{"formula": "WV₃O₈", "sg": "Immm", "xc": "PET-OMat-S (machine-learned potential)", "V/N [A^3/atom]": 11.0}
{"formula": "Ag₄Cu₃Al", "sg": "I4/mmm", "case": "+1.2% uniaxial strain along [001]", "xc": "DFT (r2SCAN)", "electronic density of states near the Fermi level (within about 0.2 eV) [states/eV per atom]": 0.279, "energy difference ΔE with respect to the unstrained lattice [meV per atom]": 0.494, "stress along the uniaxial loading direction (positive for tension) [GPa]": 0.855}
{"formula": "rubidium lead bromide", "sg": "R3̄c", "xc": "DFT (PBEsol)", "formation energy per atom [eV atom⁻¹]": -1.37}
{"formula": "Ge2S2SeTe", "sg": "Cm", "xc": "r2SCAN+rVV10", "electronic density of states near the Fermi level (within about 0.2 eV) [states/eV per atom]": 0.294}
{"formula": "ZrTiFe7", "sg": "Cm", "xc": "DFT (r2SCAN)", "remark": "doubtful", "magnetization M [μB/atom]": 1.57}
{"formula": "Hf₂TiIrO₈", "sg": "C2/m", "xc": "MACE-MPA-0 (machine-learned potential)", "formation energy per atom [eV atom⁻¹]": -2.78}
{"formula": "ZrTi₃C₂Se₂", "sg": "P3m1", "xc": "PET-OMat-S (machine-learned potential)", "remark": "without LO-TO splitting", "ω_max(Γ) [cm⁻¹]": 567}
{"formula": "Ti₃Pt", "sg": "Cmcm", "xc": "hybrid DFT (HSE06)", "remark": "doubtful: it relaxed to a cell whose proportions differ from the given one's by over 8%", "B0 [GPa]": 148}
{"formula": "MnFe₂Ni", "sg": "P4/mmm", "xc": "DFT (PBEsol)", "remark": "doubtful", "V/N [A^3/atom]": 10.5}
{"formula": "Y4PdAu2Zn", "sg": "R-3m", "xc": "BEEF-vdW", "V/N [A^3/atom]": 23.2}
{"formula": "In₂Ga₃Al₃As₈", "sg": "P3m1", "case": "P3m1 order with 30% unlike pairs", "xc": "hybrid DFT (HSE06)", "calculated minimum direct band gap [eV]": 0.955, "energy difference ΔE with respect to the P3m1 arrangement having 20% dissimilar-atom pairs [meV per atom]": 0.046}
{"formula": "Ba₂InO₄", "sg": "I4/mmm", "xc": "SevenNet-l3i5 (machine-learned potential)", "B0 [GPa]": 83}